Calculated properties

Formula; Space group; Case; Functional; Result
Cd6SSe2Te3; P3m1; -; DFT-PBEsol; volume per atom 31 A^3/atom
NiSi; Pmmn; uniaxial strain ε = -1.5% along [001]; DFT-PBEsol; "DOS within ~0.2 eV of EF 0.272 states/eV per atom; average Fermi velocity 5.871 10⁵ m/s; E_strain 3.089 meV atom⁻¹; σ (uniaxial, tension positive) -5.971 GPa"
CaCdF4; Cmmm; -; SevenNet-l3i5 (machine-learned potential); frequency of the lowest Γ-point optical mode (negative values denote imaginary frequencies) 42.39 cm⁻¹
Zn2Ge2AsP3; C2; -; DFT-PBEsol; electron effective mass m* 0.22 mₑ